{"formula": "D022 Pd₃Nb", "sg": "I4/mmm", "case": "(100) biaxial strain, ε∥ = +1.6%, ε⊥ = 0", "xc": "DFT-r2SCAN", "mean distance to the nearest neighbour [Å]": 2.783, "shortest distance from Nb to its first shell of neighbours [Å]": 2.783, "longest distance from Nb to its first shell of neighbours [Å]": 2.849}
{"formula": "GeSiO₄", "sg": "P4̄2₁m", "case": "-2.4% biaxial strain parallel to (100)", "xc": "DFT-PBEsol", "remark": "doubtful", "energy relative to the unstrained cell [meV/atom]": 15.19}
{"formula": "cubic scandium dodecaboride", "case": "-0.75% biaxial strain parallel to (110)", "xc": "LAK", "energy relative to the unstrained cell [meV/atom]": 1.794, "mean in-plane stress, positive in tension [GPa]": -4.508}
{"formula": "GaB4N3P2", "sg": "R3m", "case": "+2% biaxial strain in the (0001) plane", "xc": "PET-OMAD-S (machine-learned potential)", "energy relative to the unstrained cell [meV/atom]": 9.637, "mean in-plane stress, positive in tension [GPa]": 8.121}
{"formula": "In₂BPAs₂", "sg": "I4̄m2", "xc": "DFT-PBE", "remark": "doubtful", "elastic constant C44 [GPa]": 42.75, "Poisson's ratio (Hill average)": 0.290, "Vickers hardness (empirical estimate) [GPa]": 4.959, "longitudinal speed of sound in a polycrystal [km/s]": 4.656, "transverse speed of sound in a polycrystal [km/s]": 2.532, "elastic Debye temperature [K]": 296.7}
{"formula": "Ge₂STe", "sg": "Cm", "case": "(100) biaxial strain, ε∥ = -2.25%, ε⊥ = 0", "xc": "PW91", "energy relative to the unstrained cell [meV/atom]": 9.998, "mean in-plane stress, positive in tension [GPa]": -2.870}
{"formula": "TiSeS", "sg": "P-3m1", "case": "+0.8% uniaxial strain along [11-20]", "xc": "PBE+D3(BJ)", "volume [Å³/atom]": 19.2}
{"formula": "NbZrHfN₃", "sg": "P3̄m1", "case": "P3̄m1 site ordering, fraction of unlike pairs = 33%", "xc": "DFT-PBE", "density of states within about 0.4 eV of the Fermi level [states/eV per atom]": 0.357, "energy relative to the P3m1 order [meV/atom]": -3.159}